Computed values

cubic ZrCu$_{4}$Cd(110) (F-43m) by r²SCAN → work function 4.47 eV
orthorhombic Li$_{2}$InRhF$_{8}$ (P2$_{1}$2$_{1}$2) by r²SCAN → volume 11.0 Å³/atom
rhombohedral Ta$_{3}$Ga$_{2}$C$_{2}$ (R-3m) by r²SCAN → volume 14.0 Å³/atom
monoclinic LiCdGaS$_{3}$ (Cc), $\mathrm{P_{S}}$ by r2SCAN+rVV10, against HSE06's band edges → defect's donor level, below the conduction-band bottom 2.61 eV, defect's acceptor level, above the valence-band top 1.32 eV, defect's deepest level, from the nearer band edge 1.32 eV, peak energy of the acceptor's emission 1.67 eV, defect's classical barrier to capture 1.34 eV
β-AuCd by r²SCAN → shear modulus 15 GPa, Young's modulus 42 GPa
orthorhombic Rb$_{2}$TeSe (Pmmn) by r2SCAN+rVV10 → volume 44.1 Å³/atom
triclinic NaSr$_{8}$Cu$_{3}$(AsO$_{4}$)$_{7}$(SO$_{4}$) (P1) by r2SCAN+U → shear modulus 21 GPa, Young's modulus 55 GPa
cubic TiIrGe (F-43m) by r²SCAN (remark: with most of the surface rearranged) → mean surface energy of the equilibrium shape 1.53 J/m², flatness of the equilibrium shape 1, elongation of the equilibrium shape 1, sphericity of the equilibrium shape 0.97, formation energy of a 5 nm particle -0.535 eV per atom
monoclinic Ga$_{14}$RhSiN$_{16}$ (Cm) by r²SCAN → density 6.07 g/cm³, energy above competing phases 115 meV/atom, cohesive energy 4.51 eV/atom
tetragonal NdZnAsO (P4/nmm) by r²SCAN (remark: 4f moments left out) → net magnetic moment 0.00 μB/atom
orthorhombic K$_{2}$SnCl$_{4}$·H$_{2}$O (Pnma) by r2SCAN+rVV10 → density 2.70 g/cm³, energy above competing phases 34 meV/atom, cohesive energy 3.40 eV/atom
Sc2TiO5 (P1), (1-30) surface by r²SCAN (remark: a learned potential puts a cut that couldn't be used 0.10 J/m² lower) → semilocal electron affinity 2.72 eV, semilocal ionisation energy 6.48 eV